r²SCAN predicts that ZnB2O4 in No. 7 has a volumetric mass density of 4.28 g/cm^3 and a cohesive energy of 5.91 eV per atom. Measurements on ZnB2O4 (phase not stated) find a density of 4.2 g/cm³ (single crystal). r2SCAN+rVV10 gives Ga2Al3Ge3Te4 in Pmn21 a ΔEf of -0.28 eV per atom. r2SCAN+D4 gives ZnMoO4 in P2/c a volumetric mass density of 5.78 g/cm^3 and an E_hull (compound itself excluded from the hull) of -42 meV/atom. Experiment gives ZnMoO4 (P-1) a density of 4.34 g/cm³. r2SCAN+rVV10 predicts that ilmenite-type MgSnO3 has an effective mass of electrons of 0.33 mₑ. the study of a defect (r2SCAN+rVV10, against HSE06's band edges) gives the H(i) defect in RbK3S4 in No. 164 a formation energy of the defect with the Fermi level at mid-gap, under growth conditions that favour it of 0.63 eV. r²SCAN gives Li5AgO3 in No. 12 an average volume per atom of 9.7 Å3/atom. r2SCAN, from the elastic constants predicts that Ni6InSb in Fm-3m has a polycrystalline longitudinal sound velocity of 5.45 km s⁻¹, a S-wave velocity VS of the polycrystalline aggregate of 2.86 km s⁻¹ and a Debye temperature (TD) derived from the elastic tensor of 407 K. r²SCAN predicts that NaMgH3 in No. 62 has a volumetric mass density of 1.52 g/cm^3, an E_hull (compound itself excluded from the hull) of -16 meV/atom and a cohesive energy of 2.26 eV per atom.